{"formula": "N on O's site near the interface of amorphous Al2O3 on amorphous In3GaZn2O8", "case": "2.4 Å into the amorphous In3GaZn2O8 from interface 1", "xc": "DFT-r2SCAN", "remark": "one site in one model; the glass itself may hold the carrier; includes a wider rearrangement of the stack; its depth differs with its charge; the same calculation in HSE06 missed its lab check", "thermodynamic charge-state transition energy (+5/0) measured from the valence band top of amorphous In3GaZn2O8 [eV]": 0.94}
{"formula": "Ga on Hf's site near the interface of amorphous HfO2 on amorphous In3GaZn2O8", "case": "5.8 Å into the amorphous HfO2 from interface 2, at a site bonded to 6 O", "xc": "DFT-HSE06", "remark": "one site in one model; involves a charge at which the stack's own anions bond to each other; this method missed its lab check", "thermodynamic charge-state transition energy (+1/-1) measured from the valence band top of amorphous In3GaZn2O8 [eV]": 1.36, "CTL (+1/-1) depth below the a-In3GaZn2O8 CBM [eV]": 0.90, "thermodynamic charge-state transition energy (+1/-1) measured from the valence band top of amorphous HfO2 [eV]": 1.27, "CTL (+1/-1) depth below the a-HfO2 CBM [eV]": 4.29}